First-principles data

| formula | space group | system | method | result |
|---|---|---|---|---|
| ScRu₄Sn₃(100) slab | I4/mmm | film thickness 6.7 Å | r2SCAN meta-GGA | mean distance to the nearest neighbour 2.685 Å; distance between the film's outermost nuclei 4.900 Å; shortest distance between two atoms 2.612 Å |
| MgAu₂ZnAl(11-20) slab | P3m1 | film thickness 8.9 Å | PET-OMat-S (machine-learned potential) | surface energy 0.80 J/m² |
| Y₂IrAl₃ | P6₃/mmc | Y-site Sc (Sc_Y), 1 out of 12 | DFT (PBEsol) | density of states within about 0.4 eV of the Fermi level 0.603 states/eV per atom |
| LiBeAs(11-20) slab | P6₃mc | film thickness 5.8 Å | HSE06 hybrid DFT | computed band gap 1.13 eV |